First-principles data

According to hybrid DFT (HSE06), O on As's site next to Sn on Ga's site in zinc-blende GaAs (space group F-43m) (charge +1, spin 1/2, about C3v symmetry, nucleus: Ga with 4 As at 2.44 to 2.47 Å, 4.15 Å from the atom with the most spin, mean of 3 alike) (remark: this charge is never the stable one; the isotropic part lacks core polarization) has a principal ⁶⁹Ga hyperfine value (smallest in size) of 18.0 MHz, a principal ⁶⁹Ga hyperfine value (middle in size) of 19.1 MHz and a principal ⁶⁹Ga hyperfine value (largest in size) of 38.3 MHz.

At the hybrid DFT (HSE06) level, an iron–tin defect pair (Fe_Ga–Sn_Ga) in wurtzite GaN (charge 0, spin 2, about Cs symmetry, nucleus: Ga with 4 N at 1.92 to 1.96 Å, 3.08 Å from the atom with the most spin, mean of 2 alike) (remark: the isotropic part lacks core polarization) shows a principal ⁶⁹Ga hyperfine value (smallest in size) of 6.13 MHz, a principal ⁶⁹Ga hyperfine value (middle in size) of 6.95 MHz and a principal ⁶⁹Ga hyperfine value (largest in size) of 8.62 MHz.

At the hybrid DFT (HSE06) level, a carbon–lithium defect pair (C_O–Liᵢ) in monoclinic Ga₂O₃ (charge 0, spin 1/2, on the O site with 4 Ga at a mean 2.01 Å, about C1 symmetry, nucleus: Ga with 5 O at 1.89 to 2.14 Å, 1 C at 2.00 Å and 1 Li at 2.27 Å, 2.0 Å from the atom with the most spin) (remark: this charge is never the stable one; the isotropic part lacks core polarization) shows a principal ⁶⁹Ga hyperfine value (smallest in size) of -112 MHz, a principal ⁶⁹Ga hyperfine value (middle in size) of -119 MHz and a principal ⁶⁹Ga hyperfine value (largest in size) of -121 MHz.